Compound  Space group  Case  Method  Remark  Result
monoclinic hafnium dioxide  -  Sc replacing Hf (Sc_{Hf}), charge +1, spin 1, about C1 symmetry, nucleus: O with 3 Hf at 2.05 to 2.20 Å, 4.03 Å from the atom with the most spin  DD-PBE0 on HSE06 geometries  a lower, rearranged state exists  ¹⁷O isotropic hyperfine coupling constant -9.22 MHz; anisotropic ¹⁷O hyperfine coupling constant b (A∥ = a + 2b) -8.96 MHz; nuclear quadrupole coupling constant of ¹⁷O -2.21 MHz; atomic spin population (Voronoi partitioning) 0.105 electrons
hafnium zirconate  Pc, #7  N-Ta pair (N_{O}–Ta_{Hf}), polar orthorhombic phase, Hf and Zr in alternate (001) planes, charge +1, spin 1/2, on the O site with 2 Hf and 1 Zr at a mean 2.11 Å, about C1 symmetry, nucleus: O with 2 Hf at 2.03 to 2.16 Å and 1 Zr at 2.15 Å, 2.68 Å from the atom with the most spin  DD-PBE0 on HSE06 geometries  this charge is never the stable one  ¹⁷O isotropic hyperfine coupling constant -11.8 MHz; anisotropic ¹⁷O hyperfine coupling constant b (A∥ = a + 2b) -6.77 MHz; nuclear quadrupole coupling constant of ¹⁷O 1.74 MHz; atomic spin population (Voronoi partitioning) 0.039 electrons
α-aluminium oxide  R-3c, #167  C-Ga pair (C_{Al}–Ga_{Al}), charge 0, spin 1/2, about C1 symmetry, nucleus: O with 1 C at 1.39 Å and 3 Al at 1.97 to 2.18 Å, 1.39 Å from the atom with the most spin  PBEsol on HSE06 geometries  this charge is never the stable one  ¹⁷O isotropic hyperfine coupling constant -10.5 MHz; anisotropic ¹⁷O hyperfine coupling constant b (A∥ = a + 2b) -13.4 MHz; nuclear quadrupole coupling constant of ¹⁷O -8.54 MHz; atomic spin population (Voronoi partitioning) 0.074 electrons
cubic yttrium(III) oxide  -  oxygen–yttrium divacancy (v_{O}–v_{Y}), charge 0, spin 1/2, on the Y site with 6 O at a mean 2.28 Å, about C1 symmetry, nucleus: O with 3 Y at 2.18 to 2.21 Å, 3.18 Å from the atom with the most spin  HSE  this charge is never the stable one  ¹⁷O isotropic hyperfine coupling constant -4.50 MHz; anisotropic ¹⁷O hyperfine coupling constant b (A∥ = a + 2b) -4.30 MHz; nuclear quadrupole coupling constant of ¹⁷O -0.76 MHz; quadrupolar asymmetry parameter ηQ 0.40; atomic spin population (Voronoi partitioning) 0.024 electrons; s-orbital spin population in the atom's PAW sphere 0.001 electrons